Simulation summary

HSE06 run on La6P3As2Bi (#2), neutral As self-interstitial (As_{i}), 36-site supercell, all Δμ = 0 relative to the elemental phases (remark: doubtful: it includes the strain energy of another functional's geometry) finished: defect formation enthalpy ΔHf = 1.34 eV
HSE06 run on Zn3MgSe2S2 (#35) finished: heat of formation = -1.03 eV per atom